At the MPB, on r2SCAN with the gap of HSE06 level, SnGe4O9 [C2, no. 5] shows a min. pitch of two adjacent waveguides operating at 532 nm of 1031 nm. At the r2SCAN+rVV10 level, Na2HgI4 [I-42m] shows a ΔH_f of -0.91 eV per atom. According to r2SCAN+D4, Sc4SbTe3 [P6_3/mmc, no. 194] has a compression modulus of 70 GPa. According to HSE06, RbBSe3 [P2_1/c, no. 14] has a computed VBM–CBM gap of 2.53 eV. At the HSE06 level, SrCaTi2Ge2O10 [P21] shows a computed VBM–CBM gap of 4.47 eV. According to r2SCAN0, of the electrons alone, at long wavelengths, Na3LuP2O8 [C2/m, no. 12] has a refractive index anisotropy (Δn) of 0.040 and an optical index n of 1.569. At the TASK level, NaRa3Ti5Ta3O21 [Cmc21] shows a TASK-calculated energy separation between the lowest direct gap and the fundamental gap of 0.00 eV. According to r2SCAN+rVV10, Dy5Ni2In4 [Pbam] has a ΔH_f of -0.64 eV per atom. According to r2SCAN+rVV10, for one domain at 0 K, orthorhombic germanium disulfide [Fdd2, no. 43] has an unsigned longitudinal piezoelectric modulus d in the c direction of 1.3 pC/N. According to PBEsol, InCu2Sr2 [Immm, no. 71] has a magnetic moment per atom of 0.00 μB per atom. According to r2SCAN+rVV10, antimonselite (antimony selenide) has a magnetic moment per atom of 0.00 μB per atom. At the r2SCAN+rVV10 level, Sn4Zr5 [P6_3/mcm, no. 193] shows a ΔH_f of -0.69 eV per atom.